Simulation summary

We ran r²SCAN on a (011) slab of ZrHfO (space group P21/c) (remark: on (011), next to Hf) and found that its barrier to splitting adsorbed NH3 in r2SCAN is 0.62 eV and its transition-state energy for splitting NH3 in r2SCAN is -0.511 eV.

We ran r2SCAN+rVV10 on a (001) slab of Bi3Pb5 (space group I4/mcm) and found that its surface energy is 0.49 J/m².

We ran r2SCAN+U, scaled to measurement on orthorhombic HfCaO3 (space group Pnma) and found that its energy of Mn²⁺'s emission from r2SCAN+U is 2.11 eV.

When NdKTe4 (space group P4/nbm) is calculated with HSE (remark: 4f levels left out), the calculated band gap is 0.79 eV.